[RPBE on rescaled r2SCAN geometries] Al (space group Fm-3m, #225), pair of substitutional silicon (replacing aluminum) and interstitial nitrogen atoms, 3.34 Å pair in a 108-site cell, 2 host atoms common to both first shells, N–Al coordination number 4 (remark: not checked against measurements; takes r2SCAN's k-mesh correction, which is too large for this functional): pair binding energy (positive when binding is favorable) = 0.041 eV
[transition-state theory on r2SCAN+rVV10] amorphous SiO2 surface with an OH density of 4.1 nm⁻², reaction SiMe3(NHSiMe3) → hmds* + H* (by N-H scission, opening one of the surface's Si-O bonds; SiMe3(NHSiMe3) = hexamethyldisilazane), cell footprint 1.45 nm², gas pressure set to 10 Pa (remark: this method missed its lab check on sticking probabilities; one patch of a glass that a learned potential made; the adsorbed and transition states count from slightly different forms of the surface; the slab has a lower form; with estimated vibrations): log10 of the forward prefactor in s⁻¹ at 250 °C, with the adsorbed state as the initial state = 11.4, log10 k_fwd (k_fwd in s⁻¹, adsorbed reactant) at 250 °C = -1.2
[ωB97M-V//ωB97X-D3(BJ)] gas-phase ion-pair formation e⁻ + AsH(NMe2) → AsH⁻ + NMe2⁺ + e⁻ (remark: not checked against measurements; a ground state's spin is unsure; the ion is taken intact, though it has a lower isomer): thermodynamic threshold (T = 0 K) = 10.12 eV
[rev-vdW-DF2] CO2 adsorbed on Ir(111), with a quarter layer of O in fcc hollows (2×2), coverage 0.98 per nm², intact (remark: not checked against measurements): ΔE_ads (negative means binding) = -0.22 eV
[r2SCAN+rVV10 with PBEsol's Born charges and ε∞] B-doped rutile TiO2 with 2 B replacing Ti and 1 O vacancy per 8 formula units, energetically most favorable arrangement found, no external stress, P1 space group, axes of the rutile parent cell with a ≤ b, single-domain fixed-cell response at 0 K (remark: this method missed its lab check; the rutile cell is probably only metastable; the cell is polar, so this may be a frozen ferroelectric's response; undoped rutile TiO2 comes out much too soft): mean static dielectric constant ε_0 = 33.2, static dielectric constant ε_0 in the a direction = 29.4, b-axis static dielectric constant = 29.2, static dielectric constant along c = 41.0
[BEEF-vdW on rescaled rev-vdW-DF2 geometries] N in place of one Si atom in the top plane of the Si-terminated C49-TiSi2(021) surface, axes a < c < b, N relaxes off the site (remark: the same calculation in rev-vdW-DF2 missed its lab check on pure metals; the real surface would probably be partly covered by its own adatoms): substitutional incorporation energy (N source: gaseous NH3 minus 3/2 H2, Si sink: crystalline Si) = 0.26 eV, segregation energy relative to the equivalent site 5.4 Å below the surface (negative if this site is favored) = -2.28 eV
[DFT (r2SCAN)] amorphous InGaZnO4 quenched at 270 K/ps, O atom (bonded to 3 In and 2 Zn; to 1 In and 2 Zn without the defect; 3.71 Å from the defect) at interstitial H (charge +1; as a hydroxyl; nearest metals Ga at 2.4 Å, Zn at 2.5 Å, Zn at 2.6 Å, In at 2.9 Å and Zn at 2.9 Å) (remark: not checked against measurements; a learned potential made the glass; includes a lasting rearrangement of the glass; without the cell's charged background, about 0.2 eV higher per unit of positive charge; with the core hole its sign may differ): O 1s XPS binding energy shift (initial-state approximation) referenced to the mean of all O sites in the defect-free film = 0.05 eV, initial-state O 1s core-level shift (CLS) from the same atom's binding energy in the pristine structure = 0.21 eV
[DFT-PBEsol] ZrO2 (Pca2₁) doped with Ce at 6.25% of the cation sublattice, ε_biax = -3%, (001) film, one Zr30Ce2O64 SQS, monodomain, axes: 1 long, 3 along P (P = 0 in fluorite) (remark: not checked against measurements; functionals disagree widely): e33 = -0.65 C/m²
[rev-vdW-DF2//r2SCAN+rVV10] bare Ru(0001), reaction HfCp(NMe2)3 → C11H22HfN3* + H* (by C-H scission; HfCp(NMe2)3 = (cyclopentadienyl)tris(dimethylamido)hafnium) at a full inhibitor layer of bis(dimethylamino)dimethylsilane (bound by SiMe2(NMe2)2 → SiC6H17N2* + ½ H2; 1.9 per nm²), 1.57 nm² cell (remark: not checked against measurements; the inhibitors move aside, over an unknown barrier): reaction energy with the products still adsorbed, referenced to the separated reactants = -0.06 eV
[LAK on r2SCAN geometries] amorphous oxide with a metal composition of In:Ga:Zn = 1:1:4, In atom (bonded to 5 O; 3.86 Å from the defect) at interstitial H (charge +1; as a hydroxyl; nearest metals Zn at 2.3 Å, Ga at 2.5 Å, Zn at 2.5 Å, In at 2.6 Å and Zn at 2.9 Å) (remark: such values missed their lab check, which had only other elements; a learned potential made the glass; includes a lasting rearrangement of the glass): ¹¹⁵In quadrupole coupling C_Q (eQV_zz/h) = 120 MHz
[r2SCAN+rVV10] V_Al–O_N complex at the 180° (11-20) domain wall in wurtzite AlN, armchair IDB, q = -2, defect sites (0.333, 0.667, 0) and (-0.333, 0.333, 0) in the nonpolar reference cell, 1 complex per 107 Å² of boundary: d_min(O) at the lowest-energy domain-wall site = 1.79 Å, O Bader charge at the energetically favored wall site = -1.76 e, shortest O bond length in the preferred domain = 1.80 Å, Bader charge of O in its preferred domain = -1.75 e
[r2SCAN+rVV10] non-crystalline HfO2, reaction Hf-O + HF → Hf-F + H-O of one molecule with one Hf-O bond, one bond chosen as representative, 2.01 Å long, coordination 5 O at the attacked Hf and 3 Hf at the leaving O, angles to the bond at that O 104° and 137° (remark: this method missed its lab check on reaction energies; a learned potential made the glass; other bonds change too; the search is unsure in glasses with a metal; the molecule splits at another bond first; the attacked bond doesn't fully break): energy change on reaction, starting from the free gas and the gas-free glass (negative when favoured) = -0.26 eV
[LC-ωPBE-D3(BJ)/SMD//B3LYP-D4 with no outer waters] aqueous conversion of [Ru(C2H7NO)2(H2O)2]³⁺ (octahedral, doublet, ligand bound by 2 alcohol OH and 2 amine N, protonated at coordinated alcohol O ×2) to [Ru(C2H6NO)(C2H8NO)(H2O)3]³⁺ (octahedral, doublet, ligand bound by 1 alcohol O, 1 alcohol OH and 1 amine N, protonated at amine N and coordinated alcohol O), balanced by liquid water; ligand, in any protonation state: ethanolamine (remark: not checked against measurements): change in standard Gibbs free energy at 25 °C = 20.4 kJ/mol
[r2SCAN+rVV10] clean (100) surface of cubic TaN after uptake of 5.2 Cl atoms/nm², reaction HCl(g) → Cl(surface) + 1/2 H2(g), 0.77 nm² surface cell (remark: not checked against measurements; r2SCAN+rVV10's magnetism here may be an artefact; the starting surface has a lower form): mean reaction energy between zero coverage and this coverage = -2.05 eV
[one-shot HSE06 on r2SCAN+rVV10 orbitals and geometries] freestanding (101)-oriented tetragonal Hf0.5Zr0.5O2 (P42/nmc) thin film with a thickness of 5 cation layers, indexing cell: 3.6 × 3.6 × 5.2 Å, cation order: alternating Hf/Zr planes, H2O coverage: 3 per 45 Å² cell on each face (remark: not checked against measurements; it may have no barrier to the lower form; sensitive to the arrangement of H; only metastable): Δ(E_vac − E_VBM) relative to the bare film (bulk VBM, mean of the two faces) = -1.28 eV
[DFT-PBEsol] the 180° domain wall on (11-20) in wurtzite GaP, the armchair inversion boundary, at +3% biaxial strain across the polar axis (remark: not checked against measurements): DW migration barrier (whole wall, one step) = 245.3 mJ/m², domain-to-domain polarization change, ΔP = 179.5 μC/cm2
[r2SCAN with semicore states] amorphous oxide with a metal composition of In:Ga:Zn = 1:3:6, Zn atom (bonded to 3 O at 1.87 to 1.96 Å), quenched, defect-free, sample ID 2 (remark: such values missed their lab check; a learned potential made the glass): ⁶⁷Zn quadrupole coupling constant (C_Q) = 52.4 MHz
[hybrid DFT (HSE06)] diamond cubic Si, H–vacancy defect pair (H_i–V_Si), ground-state structure at each charge state q (remark: the spin is unsure; a charge isn't stable at this strain): (0/-1) transition level above the valence band maximum under -2% biaxial (001) in-plane strain, for the lowest-energy orientation = 0.954 eV
[r2SCAN+rVV10//rev-vdW-DF2] cyclo[CH2CH2CH2CHCHCH] adsorbed on Si-terminated tetragonal WSi2(112) (remark: the same calculation in rev-vdW-DF2 missed its lab check): ΔE_form (ref. CH4(g) and H2(g)) = 4.95 eV
[optB88-vdW//rev-vdW-DF2] reaction HCOOH* → HCO* + OH* on Mo(110) precovered with 1.7 PhEt per nm², 1.75 nm² cell, PhEt: ethylbenzene (remark: the same calculation in rev-vdW-DF2 missed its lab check on clean surfaces' barriers; the search may have missed a lower arrangement of the layer; any barrier to entering the layer is left out): transition-state energy referenced to the vapor-phase reactant = -1.39 eV
[HSE06-D3//r2SCAN+rVV10] H2 on the bare (111) surface of bixbyite In2O3, 0.56 intact molecules per nm²: ΔE_ads (negative means binding) = -0.14 eV
[r2SCAN+rVV10] hydroxylated α-Al2O3(0001) surface with 15.3 bridging OH groups per nm², band of the Al-O stretch of OH bonded to two Al and Hf (mixed with the motion of the slab's own bonds; bend of OH bonded to two Al; the lower in wavenumber of 2 such; one mode per cell) at the reacting site after the step O-H* + O-HfCl3* → (O)2HfCl2* + HCl (earlier: HfCl4 binds at O-H and loses Cl as HCl), cell area 1.4 nm² (remark: such values missed their lab check in r2SCAN+rVV10; the product may have lower forms; less sure, as it couples to atoms that were held): harmonic vibrational frequency = 608 cm-1
[r2SCAN+rVV10] bare TiN(100) surface, reaction SiMe3(NHSiMe3) → hmds* + H* (by N-H scission, with the H going to the surface's N; SiMe3(NHSiMe3) = hexamethyldisilazane), 1.16 nm² supercell: H–N separation at the saddle point for the bond that forms = 1.29 Å, d_TS(N–H) of the bond cleaved in the reaction = 1.41 Å, lower bound on ν_imag of the transition state = 1351 cm-1
[transition-state theory on optB88-vdW//r2SCAN+rVV10 (no better than guessing on published processes)] uncovered W(110) vs. NH2/NH-terminated amorphous Si3N4 (4.3 and 4.3 per nm² respectively), initial uptake of tetrakis(dimethylamido)hafnium after the inhibitor 1,3-diisopropylimidazol-2-ylidene (100 Pa; a layer with a one-molecule gap in each cell wherever it stays), partial pressure of the precursor: 10 Pa (remark: r2SCAN+rVV10 missed its lab check on sticking probabilities; first steps on ideal surfaces, not a film's selectivity; one patch of a glass that a learned potential made; the slab has a lower form; this approach missed its lab check on selectivity; uptake on W(110) may be too high): log10 of the uptake rate ratio of W(110) to Si3N4 at 150 °C = 0.3, log10 of the uptake rate ratio of W(110) to Si3N4 at 250 °C = 1.9, log10 of the uptake rate ratio of W(110) to Si3N4 at 350 °C = 3.3
[r2SCAN+rVV10] wurtzite GaN co-doped with Mg (4.17% of cation sites) and Ti (4.17% of cation sites), no applied stress, one quasirandom Ga44Mg2Ti2N48 supercell, single-domain homogeneous reversal by way of the h-BN-type structure (remark: this method missed its lab check; real films switch at far lower fields): theoretical intrinsic coercivity from the steepest slope of the polarization-reversal path, forward = 37.7 MV/cm, ideal coercive field from the steepest point of the switching energy profile, backward = 37.1 MV/cm
[DFT-PBEsol] tetragonal (P42/nmc) Hf0.5Zr0.5O2:Sr with Sr at a cation-site fraction of 9.38% and compensating V_O at an O-site fraction of 4.69%, zero stress, one Zr15Hf14Sr3O61 special quasirandom structure (SQS) (remark: the same calculation in r2SCAN+rVV10 missed its lab check; the tetragonal cell is distorted, and is tetragonal only on average; nearer to cubic than to tetragonal): total energy difference with respect to the polar Pca2_1 polymorph = -43.8 meV per formula unit
[scalar-relativistic r2SCAN] As–Zr pair (neutral atoms, isolated), energetically lowest electronic state obtained: energy gap between the two lowest electronic configurations found at 1.1 Å = 0.63 eV, energy gap between the two lowest electronic configurations found at 1.3 Å = 0.94 eV, energy gap between the two lowest electronic configurations found at 1.4 Å = 0.08 eV, energy gap between the two lowest electronic configurations found at 1.6 Å = 0.10 eV, energy gap between the two lowest electronic configurations found at 1.8 Å = 0.44 eV, energy gap between the two lowest electronic configurations found at 2 Å = 0.48 eV
[ωB97X-D3(BJ)] intermediate of the gas-phase ligand exchange Ru(EtCp)2 + AlH3 → RuH(EtCp) + AlH2(EtCp), on the singlet surface, new bonds made with the old ones still present: Al–C distance (bond formed in the reaction) = 2.00 Å, Al-C MBO (bond formed on reaction) = 1.08
[hybrid DFT (HSE06)] beta-Ga2O3 (space group C2/m, #12), H–vacancy defect pair (H_i–V_Ga), charge -1, spin 1/2, on the Ga site with 4 O at a mean 1.84 Å, about Cs symmetry, nucleus: Ga with 6 O at 1.92 to 2.09 Å, 1.98 Å from the atom with the most spin, mean of 2 alike: e²qQ/h for ⁶⁹Ga = 11.5 MHz, asymmetry of the EFG tensor = 0.16, Voronoi spin population of the atom = -0.007 electrons, s-projected spin magnetization within the atom's PAW sphere = -0.005 electrons, net p-electron spin within the atom's projector augmented-wave sphere = -0.008 electrons, d-projected spin magnetization within the atom's PAW sphere = 0.001 electrons
[RPBE//r2SCAN+rVV10] (10-14) CoCl2, reaction Co* + 2 Cl* + DME(g) → Co vacancy + CoCl2(DME)(g) (DME = 1,2-dimethoxyethane) at a top Co atom (originally bonded to 5 Cl), 1.49 nm² surface cell (remark: not checked against measurements): ΔE_rxn per atom removed (overall reaction) = 0.22 eV
[HSE06 (partly with r2SCAN force constants) + T-matrix and Boltzmann transport] c-BP, interstitial Cr atom, 1 × 10²⁰ neutral defects per cubic centimeter (remark: the same calculation in r2SCAN missed its lab check; from a small supercell, whose images affect the defect strongly): lattice thermal conductivity at room temperature with defect scattering from force-constant changes only (defect mass neglected) = 254 W/mK
[DFT-PBEsol] Cu (space group Fm-3m, #225), hop of a single Si impurity into an adjacent Cu vacancy, jump vector (0, 0.5, 0.5) in fractional coordinates, jump length 2.53 Å (remark: not checked against measurements): saddle-point energy relative to the initial state = 0.70 eV